- GeSSe in No. 186: PBE+D3(BJ) lowest ω_opt(Γ) (< 0 if imaginary) 26.41 cm⁻¹
- hcp copper: EAM (force field) lowest ω_opt(Γ) (< 0 if imaginary) 108.6 cm⁻¹
- lanthanum copper oxytelluride in No. 129: PET-OMAD-S+D3(BJ) (machine-learned potential) (remark: doubtful: it relaxed to a cell whose proportions differ from the given one's by over 8%) lowest ω_opt(Γ) (< 0 if imaginary) 14.35 cm⁻¹
- open-framework silicon (Si24), (001) biaxial strain, ε_∥ = -2.25%, ε_⊥ = 0: spline MEAM (force field) lowest ω_opt(Γ) (< 0 if imaginary) 55.00 cm⁻¹
- Al2NP in R3m, +2% biaxial strain in the (0001) plane: PBE+D3(BJ) lowest ω_opt(Γ) (< 0 if imaginary) 149.4 cm⁻¹
- MoNbN2 in No. 187: SevenNet-0 (machine-learned potential) lowest ω_opt(Γ) (< 0 if imaginary) 54.07 cm⁻¹
- Sn2GeCdO4, sheet: MACE-MPA-0 (machine-learned potential) lowest ω_opt(Γ) (< 0 if imaginary) -162.6 cm⁻¹
- ordered Ge0.75Sn0.25 in No. 156: DFT (r2SCAN) lowest ω_opt(Γ) (< 0 if imaginary) 47.71 cm⁻¹